Simulation summary

| Formula | System | Theory | Remark | Highest harmonic wavenumber of H [cm-1] | Bader charge of H [e] |
|---|---|---|---|---|---|
| H interstitial defect in a low-density amorphous InGaZnO4 network (4.75 g cm⁻³) | -1 charge state, H–Zn and H–In bond lengths 1.67 and 2.12 Å, shortest H···O distance 2.61 Å | DFT (r2SCAN) | a learned potential made the glass; this method's wavenumbers just missed their lab check | 1366 | -0.46 |